* bilayer Nb2Te6I: r²SCAN+rVV10 (remark: this method failed a lab check: work of separation) work of separation 0.309 J/m²
* Cu alloyed with Bi (T = 650 K): DFT-r2SCAN free energy of segregation to grain boundaries -1.04 eV, segregation energy at the deepest site -1.52 eV, volume added per dissolved atom 16.3 Å³
* HgF2(111) [Fm-3m]/MoTe2(0001) [P63/mmc] interface: r²SCAN+rVV10 work of separation 0.607 J/m², shortest distance across 2.73 Å, interface dipole 1.23 eV
* interface between Pd(001) and ZrO2(−111) (baddeleyite type): r²SCAN+rVV10 spacing 1.57 Å
* ZnS(110) [F-43m] on top of TaON(100) [P21/c]: r²SCAN+rVV10 with HSE06 band edges valence offset (film less substrate) 1.44 eV, conduction offset (film less substrate) 1.76 eV
* a-Mg0.7Al0.3O1.15 on GaN: DFT-r2SCAN (remark: a learned potential made the glass) insulator density 2.89 g/cm³, insulator's optical permittivity 2.76
* Gd2BiO2(001) [I4/mmm]/OsSb2(010) [Pnnm] interface: r²SCAN+rVV10 shortest distance across 2.94 Å, interface dipole -0.749 eV
* Fm-3m Cu(111) on P4/nbm BaAl2Te4(100): r²SCAN+rVV10 shortest distance across 2.54 Å, interface dipole 0.807 eV
* CdSe(100) [F-43m] on top of CuSbS2(001) [Pnma]: r²SCAN+rVV10 with HSE06 band edges valence offset (film less substrate) -0.110 eV, conduction offset (film less substrate) -0.359 eV
* R-3m KPrS2(10-14) on Pnma GeS(100), fit 2: r²SCAN+rVV10 work of separation 0.499 J/m², shortest distance across 2.51 Å, interface dipole -0.767 eV
* YSi2(11-20) [P6/mmm]/Ag3PSe4(010) [Pmn21] interface: r²SCAN+rVV10 (remark: this method failed a lab check: work of separation) work of separation 1.03 J/m²
* SrZrO3/Y0.5La0.5LuO3 (substrate: Ba0.5Sr0.5HfO3(001)): a dielectric-dependent hybrid + spin-orbit coupling hole barrier from the first layer into the second -0.888 eV, theoretical first layer's gap 5.91 eV, theoretical second layer's gap 6.42 eV
* I-43m Li3NbO4(100) on I4/mcm Ba3TiS5(001): r²SCAN+rVV10 work of separation 0.659 J/m², shortest distance across 2.43 Å, interface dipole 0.549 eV
* cubic Ga2Ti6O (Fm-3m, no. 225): DFT-r2SCAN bulk modulus 146 GPa
* P4/nmm ZrS(001) on P63/mmc BN(0001): r²SCAN+rVV10 shortest distance across 3.33 Å, interface dipole 0.241 eV
* B19 IrW (Pmma, no. 51): DFT-r2SCAN theoretical band gap 0.00 eV